DFT results

[r2SCAN+rVV10] PdCaH2 in P4/mmm: ρ = 5.20 g/cc, energy relative to competing phases = 15 meV/atom, crystal binding energy relative to isolated atoms = 3.45 eV/atom, density of states at the Fermi level = 0.25 per eV per atom
[r2SCAN+rVV10] BaCd2As2 in P-3m1: ρ = 6.24 g/cc, energy relative to competing phases = 14 meV/atom, crystal binding energy relative to isolated atoms = 2.99 eV/atom
[r2SCAN+rVV10] Zr2SiTe2 in R-3m: ρ = 6.05 g/cc, energy relative to competing phases = 98 meV/atom, crystal binding energy relative to isolated atoms = 5.30 eV/atom, density of states at the Fermi level = 0.30 per eV per atom
[r2SCAN+rVV10] Zr2OsPtSb2 in P-4m2: ρ = 10.57 g/cc, energy relative to competing phases = -132 meV/atom, crystal binding energy relative to isolated atoms = 6.29 eV/atom
[DFT (r2SCAN)] SnNiSc in Pnma: ρ = 6.84 g/cc, energy relative to competing phases = -21 meV/atom, crystal binding energy relative to isolated atoms = 4.63 eV/atom, density of states at the Fermi level = 0.44 per eV per atom
[DFT (r2SCAN)] CuNa5O2S in P4/mmm: ρ = 2.43 g/cc, energy relative to competing phases = -14 meV/atom, crystal binding energy relative to isolated atoms = 3.26 eV/atom
[r2SCAN+rVV10] Zn7Li4Ge3P10 in C2: ρ = 4.00 g/cc, energy relative to competing phases = 40 meV/atom, crystal binding energy relative to isolated atoms = 3.17 eV/atom
[DFT (r2SCAN)] FeZrSi in Pnma: ρ = 6.29 g/cc, energy relative to competing phases = -41 meV/atom, crystal binding energy relative to isolated atoms = 5.71 eV/atom, density of states at the Fermi level = 0.25 per eV per atom